Simulation summary

AM05 gives FePd<sub>3</sub>B<sub>4</sub> (space group #25) (spins parallel) a magnetic moment per atom of 0.1 μB per atom.
r2SCAN+rVV10 predicts that CoNi<sub>2</sub>Pt<sub>3</sub>Al<sub>6</sub> (space group #6) (on the lattice of CoNi2Cu3Al6) has a magnetic moment per atom of 0.1 μB per atom.
TM predicts that Sc3Ru2Ga (space group P4/mmm) has a volume of 17 A^3/atom.
PBEsol+DMFT gives MnNi5 (space group Cmmm) a maximum long-time d-shell magnetic moment in the paramagnetic phase of 3.369 Bohr magnetons and a largest instantaneous d-shell moment m<sub>inst</sub> of 3.567 Bohr magnetons.
DFT-LDA predicts that CO<sub>14</sub> (space group #166) has a computed minimum vertical band gap of 4.318 eV.
HSE03 gives tetragonal Cd2 Ti1 Zn1 (space group P4/mmm) (in the TiZnIn2 lattice) (remark: doubtful) a K<sub>0</sub> of 74 GPa.
PET-OMat-S (machine-learned potential) predicts that Rb2MnFeC6N6 (space group Fm-3m) (+1% uniaxial strain along [111], other dimensions held) has a strain energy of 0.480 meV/atom and a uniaxial stress σ (positive in tension) of 0.982 GPa.
rev-vdW-DF2 predicts that a 2D form of SnGeBi<sub>4</sub>Se<sub>8</sub> has a computed energy band gap of 0.0 eV.